Simulation summary

wurtzite AlN (P6$_{3}$mc, hexagonal), -1.6% uniaxial strain along [11-20] / PBEsol / lattice constant a: 3.112 Å / c lattice constant: 5.000 Å / theoretical density: 3.280 g/cm³ / mean nearest-neighbour distance: 1.883 Å / shortest bond length from N to its first coordination sphere: 1.883 Å / maximum distance from N to its first-shell neighbors: 1.902 Å [experiment: unstrained AlN (2H, P63mc): density 3.26 g/cm³; unstrained AlN (wurtzite, P63mc): a = 3.112 Å (300 K)]
K$_{2}$CuGaCl$_{6}$ (potassium copper gallium chloride) (Fm$\bar{3}$m, cubic) / LDA (remark: doubtful) / N(E) within ~0.2 eV of E$_{F}$: 0.087 states/eV per atom